FE-phase ZrO₂ (Pca21) with [Al] = 12.5% of cation sites, compensating [V_O] = 3.12% of O sites and the dopants filling consecutive cation c-planes one by one, fully relaxed Zr₂₈Al₄O₆₂ supercell, single-domain, x_1 along the long axis and x_3 along P, with P referenced to fluorite | r2SCAN meta-GGA (remark: not checked against measurements; the polar phase is strongly distorted) | piezoelectric constant e33: -0.94 C/m² | piezoelectric constant e31: -1.69 C/m² | piezoelectric constant e32: -1.51 C/m² | piezoelectric constant e15: -0.16 C/m² | piezoelectric constant e24: 0.96 C/m²